Calculated properties

PBEsol ΔSCF on r²SCAN+rVV10 geometries predicts that a Si atom (in C4H12N2Si; bonded to H and 2 N, and to N of the surface) of the adsorbed product of the step N-SiH(NMe2)2* + H → N-SiH(NMe2)(NMeCH2)* + H2 (earlier: SiH(NMe2)3 binds at N-H and loses NMe2 as HNMe2) on β-Si3N4(0001) with 6.0 NH2 and 6.0 NH per nm² (coverage 0.67 per nm²) (remark: its lab check passed, but had no case like this; the product may have lower forms) has an EB(Si 2p3/2) (adsorbate-free surface E_vac = 0, calibrated to one experimental line) of 105.06 eV and a Si 2p3/2 binding energy shift relative to the substrate peak of 0.51 eV.